Crystal & Case & Theory & Remark & Segregation energy from a substitutional site in bulk NiAl (negative if bound) [eV] \\
\hline
Cu substituting for Al at the Σ5 (210)[001] symmetric tilt grain boundary in CsCl-type NiAl & substituting on the most open Al site, one solute atom per 0.73 nm² & DFT-r2SCAN & not checked against measurements & -0.05 \\